First-principles data

## TiO2 [I41/amd], anatase structure, in tension along [100], other stresses relaxed
DFT (r2SCAN) results
remark: past the first instability in r2SCAN
strain energy (at 5% tensile strain): 20.3 meV/atom
strain energy (at 7.5% tensile strain): 43.8 meV/atom
strain energy (at 10% tensile strain): 73.9 meV/atom
strain energy (at 12.5% tensile strain): 109.0 meV/atom
strain energy (at 15% tensile strain): 147.6 meV/atom
strain energy (at 17.5% tensile strain): 188.4 meV/atom

## TaC [Fm-3m], in tension along [110], other stresses relaxed
DFT (r2SCAN) results
remark: past the first instability in r2SCAN
strain energy (at 40% tensile strain): 1211.0 meV/atom
strain energy (at 42.5% tensile strain): 1304.8 meV/atom
strain energy (at 45% tensile strain): 1396.6 meV/atom

## Pd2Si (palladium silicide) [P-62m], Fe2P prototype, fully relaxed shear in the (01-10)[0001] slip system
DFT (r2SCAN) results
remark: past the first instability in r2SCAN
strain energy (at 18.4% shear strain): 130.2 meV/atom
strain energy (at 19.2% shear strain): 134.9 meV/atom
strain energy (at 21% shear strain): 139.4 meV/atom

## Si2N2O [Cmc21], sinoite structure, axes c < b < a, in shear on (001) along [110], other stresses relaxed
DFT (r2SCAN) results
strain energy (at 1.4% shear strain): 0.5 meV/atom
strain energy (at 3.5% shear strain): 3.4 meV/atom
strain energy (at 7% shear strain): 13.8 meV/atom
strain energy (at 10.5% shear strain): 31.0 meV/atom
strain energy (at 14% shear strain): 55.2 meV/atom
strain energy (at 17.5% shear strain): 86.2 meV/atom

## TiSi2 (titanium disilicide) [Cmcm], C49-type, a < c < b, tensile loading in the [100] direction, all other stress components zero
DFT (r2SCAN) results
remark: past the first instability in r2SCAN
strain energy (at 15% tensile strain): 180.2 meV/atom
strain energy (at 17.5% tensile strain): 228.8 meV/atom
strain energy (at 20% tensile strain): 277.2 meV/atom
strain energy (at 22.5% tensile strain): 322.9 meV/atom

## InP (indium phosphide) [F-43m], ordered alloy formed by replacing 1 out of every 8 P atoms with Te, neutral In8P7Te supercell, space group F-43m, uniaxial tension along [111], all other stress components relaxed
DFT (r2SCAN) results
strain energy (at 1% tensile strain): 0.5 meV/atom
strain energy (at 2.5% tensile strain): 3.3 meV/atom
strain energy (at 5% tensile strain): 13.8 meV/atom
strain energy (at 7.5% tensile strain): 32.2 meV/atom
strain energy (at 10% tensile strain): 57.9 meV/atom
strain energy (at 12.5% tensile strain): 89.8 meV/atom

## InN (indium nitride) [P63mc], wurtzite phase, under pure shear stress on the (10-10) plane in the [-12-10] direction
DFT (r2SCAN) results
strain energy (at 1.4% shear strain): 0.5 meV/atom
strain energy (at 3.5% shear strain): 3.4 meV/atom
strain energy (at 7% shear strain): 13.3 meV/atom
strain energy (at 10.5% shear strain): 29.5 meV/atom
strain energy (at 14% shear strain): 51.1 meV/atom
strain energy (at 17.5% shear strain): 77.3 meV/atom